Simulation summary

According to Stillinger-Weber (force field), Hg2ZnTe3 (P3m1, trigonal) has a polycrystalline shear modulus in the Voigt-Reuss-Hill approximation of 16.13 GPa, an aggregate Young's modulus Y (VRH) of 43.37 GPa, a stiffness matrix element C11 of 73.79 GPa, a stiffness matrix element C12 of 36.83 GPa, a stiffness matrix element C13 of 32.27 GPa and a stiffness matrix element C33 of 67.97 GPa.
At the MACE-MPA-0 (machine-learned potential) level, TaNbS5 (Imma, orthorhombic) (remark: without LO-TO splitting) shows a highest-frequency Γ mode without LO–TO splitting of 414 cm⁻¹.